Computed values

At the OFR2 level, YCo2SiP (I4mm) shows a density of states within about 0.4 eV of the Fermi energy of 0.588 states/eV per atom, a spin polarisation near the Fermi level of 24.02 % and a largest atomic spin magnetic moment of 0.346 μB.

At the vdW-DF3-opt1 level, Ca2CdAsBi (Cmc2_1) (remark: doubtful: it includes the strain energy of another functional's geometry) shows a heat of formation of -0.8 eV per atom.

At the r2SCAN meta-GGA level, neutral V_Pt (site 2 of 4) in Y2TaPt9 (P4/mmm) (24-atom cell, from the pure elements) shows a defect formation energy of 1.5 eV.

At the HISS+SOC level, the (100) surface of Cs2AgCuBr6 (I4/mmm) (3.7 Å film) shows an ionisation energy of 7.1 eV.

According to HSE06 hybrid DFT, a (311)-oriented Ra2Sn surface (Fm-3m) (10.2 Å film) has a calculated energy gap of 0.0 eV.

At the HSE06 hybrid DFT level, a (001)-oriented YFeF6 surface (Fm-3m) (4.1 Å film) shows an ionisation energy of 8.4 eV.

At the r2SCAN meta-GGA level, Y5ScN6 (C2/m) shows a unit cell dimension a of 5.923 Å, a b-axis length of 10.26 Å, a cell length c of 5.920 Å, a mass density of 5.616 g/cc, an average nearest-neighbor distance of 2.383 Å and a conventional unit-cell parameter β of 109.5 deg.

At the r2SCAN meta-GGA level, a (110)-oriented Na5Cl4Br surface (C2/m) (15.1 Å film) shows a calculated energy gap of 5.1 eV.

According to rVV10, W4Te3S5 (Pm) has a density of states within about 0.4 eV of the Fermi energy of 0.276 states/eV per atom and a WTe2–WS2 mixing energy (Pmn21 endmembers as reference) of -12.02 meV atom⁻¹.

According to GGA-PBEsol, SrMnF6 (R-3m) has a C44 of 26.98 GPa, a largest atomic spin magnetic moment of 2.478 μB, a νH of 0.342, a longitudinal sound speed in the polycrystalline material of 4.603 km s⁻¹, a transverse wave speed cT in a polycrystalline solid of 2.256 km s⁻¹ and a θD from elastic constants of 326.6 K.

According to LDA (VWN), a (001)-oriented film of Tm (about 8 Å thick, with Y for the outermost Tm) has a calculated energy gap of 0.0 eV.

At the GGA-PBEsol level, the (010) surface of TaV2N (C2/m) (6.5 Å film) shows a calculated energy gap of 0.0 eV.

At the PET-MAD-S 1.6 (machine-learned potential) level, neutral V_Si in Sr2RuRhSi2 (P-4m2) (24-atom cell, from the pure elements) shows a defect formation energy of 3.3 eV.

According to HSE06 hybrid DFT, CrSeBr (Pmmn) has a net magnetic moment μ of 1.0 μB/atom.

According to OFR2, K_Sr in SrMg6Ag2 (P4/mmm) (1 in 4) has a density of states within about 0.4 eV of the Fermi energy of 0.404 states/eV per atom.

At the vdW-DF-cx level, a (10-11)-oriented Fe3Ge2 surface (R-3m) (16.7 Å film) (remark: doubtful: it includes the strain energy of another functional's geometry) shows a γ_surf of 1.8 J m-2.

At the AM05 level, a (110)-oriented Sr2HgGe surface (Fm-3m) (5.5 Å film) shows an ionisation energy of 1.7 eV.

According to r2SCAN+D3(BJ), Li4SnO4 (Cmcm) has a direction-averaged hole mass mh (harmonic mean) of 1.644 mₑ.

According to r2SCAN meta-GGA, YIn3Ir4O14 (R-3m) has a net magnetic moment μ of 0.1 μB/atom.

At the r2SCAN meta-GGA level, Sb_Co in A15 V3Co (1 in 8) shows a unit cell dimension a of 4.657 Å, a mean dopant–neighbour distance over the 12 closest atoms of 2.688 Å and an atomic volume change ΔΩ/Ω0 of 2.725 %.

At the SevenNet-l3i5 (machine-learned potential) level, Rb2IBrF2 (Cmcm) shows a transverse wave speed cT in a polycrystalline solid of 1.246 km s⁻¹ and a θD from elastic constants of 134.8 K.

At the GGA-PBEsol level, Nb_Ti (site 1 of 2) in Cu2Ti3O8 (C2/m) (1 in 6) (remark: not the ground state) shows a total magnetization of the cell of 3 μB and a largest atomic spin magnetic moment of 0.499 μB.

At the GGA-PBEsol level, Ag5Cu4 (R3) shows a heat of formation of 0.1 eV per atom.

According to PBE0, MgLaZnIn (F-43m) has a cell volume per atom of 25 A^3/atom.